Calculated properties

LaPt3B (P4mm) / hybrid DFT (HSE06) / energy of formation: -1.0 eV/atom
Cd<sub>3</sub>Zn<sub>5</sub>S<sub>5</sub>Se<sub>3</sub> (Cm, No. 8), neutral vacant Zn site (Va<sub>Zn</sub>) (site 4 of 5), 32-atom cell / DFT (PBEsol) (remark: doubtful) / net spin moment of the cell: 0.183 μB / largest spin moment on one atom: 0.047 μB